- SrH2Cl2 [C2/m]: r²SCAN+rVV10 Bader partial charge averaged over Sr sites 1.64 e, Bader partial charge averaged over H sites -0.01 e, Bader partial charge averaged over Cl sites -0.81 e
- ordered Ti2Se2.5S0.5 [C2/m]: DFT-r2SCAN reflectance at a wavelength of 450 nm 28 %, reflectance at a wavelength of 550 nm 42 %, reflectance at a wavelength of 633 nm 47 %, reflectance at a wavelength of 650 nm 47 %